Calculated properties

At the TASK on r²SCAN geometries level, GaAlAs2 (P-4m2) with Mg on 3.12% of the Ga sites (3.4×10²⁰ cm⁻³) (ordered alloy, periodic array of neutral dopants, at the undoped r2SCAN lattice, no spin-orbit coupling) (remark: not checked against measurements) shows a conduction band energy at the Γ point with respect to the CBM in the pristine host of 0.161 eV, a change with doping in the energy of the zone-centre valley relative to the conduction band edge of -0.003 eV, a Γ→M conduction valley energy at fraction 0.94 relative to the conduction band edge (undoped host) of 0.354 eV and a Δ(E_valley − E_CBM) on doping for the conduction valley at fraction 0.94 from Γ toward M of -0.017 eV.
At the DFT (r2SCAN) level, cadmium-doped GaAlAs2 (P-4m2) containing 6.8×10²⁰ cm⁻³ of substitutional Cd_Al (6.25% of that sublattice) (ordered alloy, periodically repeated neutral dopants, lattice constants fixed at the undoped r2SCAN values, no SOC) (remark: not checked against measurements) shows a conduction band energy at the Γ point with respect to the CBM in the pristine host of 0.074 eV, a change with doping in the energy of the zone-centre valley relative to the conduction band edge of -0.010 eV, a Γ→M conduction valley energy at fraction 0.94 relative to the conduction band edge (undoped host) of 0.304 eV and a Δ(E_valley − E_CBM) on doping for the conduction valley at fraction 0.94 from Γ toward M of 0.034 eV.